Calculated properties

Task: estimate the RPBE on r²SCAN geometries result for Ti migration by the vacancy mechanism in NbSi2 [P6222] (on Nb's site, paired with a vacancy of Nb) (remark: the same calculation in r2SCAN missed its lab check; an upper bound).
Answer: activation energy of diffusion at a fixed vacancy concentration 4.48 eV

Q: What does r²SCAN give for S on the Zn site in zinc-blende ZnS [F-43m] (total magnetic moment 0 μB for q = 0 and 1 μB for q = -1) (remark: a lower electronic state was found; the carrier changes its orbital on the way; one vibration describes it poorly; such barriers missed their lab check, and real ones can be far lower)?
A: The Marcus capture barrier (electron capture at charge 0) is 0.01 eV.